Q: What does r²SCAN+rVV10 give for K2Na2BaP2 in R-3m?
A: The density is 2.70 g/cm³, the energy above competing phases is 34 meV/atom and the cohesive energy is 2.55 eV/atom.

Q: What does r²SCAN+rVV10 give for K2NiP2 in Cmcm?
A: The density is 2.77 g/cm³, the energy above competing phases is -31 meV/atom and the cohesive energy is 3.35 eV/atom.

Task: estimate the DFT (PBE) result for CaYb2Ga2H2 in I4/mmm.
Answer: density 6.66 g/cm³, cohesive energy 2.68 eV/atom and states at Fermi level 0.66 per eV per atom

Task: estimate the r²SCAN+rVV10 result for Zn(OH)F in R3m.
Answer: density 4.22 g/cm³, energy above competing phases 28 meV/atom and cohesive energy 3.76 eV/atom

Task: estimate the DFT (r2SCAN) result for NbOBrCl in C2/c.
Answer: density 4.03 g/cm³, energy above competing phases 3 meV/atom and cohesive energy 4.90 eV/atom

Q: What does r²SCAN+rVV10 give for LaPS4 in Pnnm?
A: The density is 3.39 g/cm³ and the cohesive energy is 4.65 eV/atom.

Task: estimate the DFT (r2SCAN) result for NaNiCu3As2 in R3m.
Answer: density 6.33 g/cm³, energy above competing phases 51 meV/atom, cohesive energy 3.50 eV/atom and states at Fermi level 0.39 per eV per atom

Q: What does DFT (r2SCAN) give for pyrite-type PdAs2?
A: The density is 7.77 g/cm³, the energy above competing phases is -101 meV/atom, the cohesive energy is 3.63 eV/atom and the states at Fermi level is 0.15 per eV per atom.
When it is measured, the density is 7.93 g/cm³ (pyrite, single crystal, calculated from the measured unit cell).

Task: estimate the r²SCAN+rVV10 result for Ga2SiHSe2 in P-3m1.
Answer: density 4.11 g/cm³, energy above competing phases 21 meV/atom and cohesive energy 3.53 eV/atom

Task: estimate the DFT (r2SCAN) result for Li2Zn2SiTe5 in C2.
Answer: density 4.61 g/cm³, energy above competing phases 21 meV/atom and cohesive energy 2.82 eV/atom

Q: What does DFT (r2SCAN) give for LiMgN in F-43m?
A: The density is 2.46 g/cm³ and the cohesive energy is 3.47 eV/atom.
When LiMgN (antifluorite type) is measured, the density is 2.41 g/cm³.

Q: What does DFT (r2SCAN) give for Nb3CAs in Cmcm?
A: The density is 8.18 g/cm³, the cohesive energy is 6.63 eV/atom and the states at Fermi level is 0.444 per eV per atom.

Task: estimate the r²SCAN+rVV10 result for MgRhCuSn in F-43m.
Answer: density 8.28 g/cm³, energy above competing phases 89 meV/atom, cohesive energy 4.14 eV/atom and states at Fermi level 0.38 per eV per atom

Task: estimate the DFT (r2SCAN) result for LiZr3N4 in Pm-3m.
Answer: density 6.10 g/cm³, energy above competing phases 43 meV/atom, cohesive energy 6.46 eV/atom and states at Fermi level 0.13 per eV per atom

Task: estimate the DFT (r2SCAN) result for Na2ZnGeO4 in Pc.
Answer: density 3.89 g/cm³, energy above competing phases -20 meV/atom and cohesive energy 4.25 eV/atom

Q: What does r²SCAN+rVV10 give for Ba2ZnCl6 in I4/mmm?
A: The density is 4.01 g/cm³ and the cohesive energy is 4.00 eV/atom.